According to HSE06, the C interstitial near the SiO2/4H-SiC(11-20) interface (0.7 Å into the amorphous SiO2 from interface 2, bonded to 1 C + 1 O at charge +2, bonded to 1 C + 1 O + 1 Si at charge -2) (remark: one site in one model; this method missed its lab check) has a trap energy ET − EV for the +2/0 transition, with EV of 4H-SiC of 1.03 eV, an EC − ε(+2/0) of 4H-SiC of 2.10 eV, a Fermi level above the amorphous SiO2 VBM at which charge states +2 and 0 have equal formation energy of 3.15 eV, an EC − Et (+2/0, a-SiO2) of 4.32 eV, a trap energy ET − EV for the 0/-1 transition, with EV of 4H-SiC of 3.11 eV and an EC − ε(0/-1) of 4H-SiC of 0.03 eV.